Computed values

a shorted capacitor of tetragonal (P4mm) PbTiO3 (001) between RuO2-ended SrRuO3(001) electrodes, 21 cation planes thick, ending in PbO, cubic perovskite SrRuO3 strained to fit the film, abrupt single-domain model; LDA on r2SCAN+rVV10 geometries (remark: the same calculation in HSE06 missed its lab check; carriers spilled into the film in r2SCAN+rVV10, so barriers and fields reflect a pinned band edge, not the interface); electron SBH at the interface on the tail side of the polarization vector: 1.00 eV; E$_{C}$ − E$_{F}$ at the interface that the polarisation points towards: -0.19 eV; hole Schottky barrier height with polarization pointing away from the interface: 0.60 eV; p-type Schottky barrier with polarisation pointing towards the interface: 1.79 eV
isolated As⁰–Pt⁰ atom pair, lowest electronic state found, head-on collision, by centre-of-mass energy; scalar-relativistic Hartree-Fock (remark: not checked against measurements; lacks spin-orbit coupling, which matters here); minimum interatomic separation R$_{min}$ in a collision at 1 eV: 1.936 Å; minimum interatomic separation R$_{min}$ in a collision at 3 eV: 1.811 Å; minimum interatomic separation R$_{min}$ in a collision at 10 eV: 1.618 Å; minimum interatomic separation R$_{min}$ in a collision at 30 eV: 1.408 Å; minimum interatomic separation R$_{min}$ in a collision at 100 eV: 1.155 Å
amorphous-phase InGaZnO$_{4}$, O atom (bonded to 1 Ga and 2 Zn; 3.63 Å from the defect) at interstitial H (charge +1; as a hydroxyl; nearest metals Zn at 2.4 Å, Zn at 2.5 Å, Zn at 2.6 Å, In at 2.7 Å and Zn at 2.9 Å); r2SCAN meta-GGA (remark: not checked against measurements; a learned potential made the glass; includes a lasting rearrangement of the glass; without the cell's charged background, about 0.2 eV higher per unit of positive charge; with the core hole its sign may differ); O 1s binding energy shift in the initial-state approximation, relative to the O mean in the pristine film: -0.53 eV; O 1s binding energy shift in the initial-state approximation, relative to the same atom without the defect: -0.04 eV
water-induced splitting of the Si–N linkage of Si(NH$_{2}$)$_{2}$F-NHSiH$_{3}$ (a molecular model of silicon nitride) in aqueous media, 2 further explicit waters, in pure water, associative path; ωB97M-V/C-PCM//B3LYP-D4 (remark: this method missed its lab check); G$_{rel}$ of the reactant complex (RC) at 25 °C, with the infinitely separated reactants set to zero: 19.6 kJ mol⁻¹; first transition-state free energy referenced to the reactants at infinite separation (silicon–oxygen bond formation, 25 °C): 41.0 kJ mol⁻¹; free energy of intermediate 1 (adduct) at 25 °C with respect to the separated reactants: 40.5 kJ mol⁻¹; G(TS2, 3 H transfers) − G(separated reactants) at 25 °C: 69.2 kJ mol⁻¹; Gibbs free energy of the second intermediate (adduct) relative to the separated reactants at 25 °C: -23.8 kJ mol⁻¹; ΔG(separated reactants → adduct IM3) at 25 °C: 40.6 kJ mol⁻¹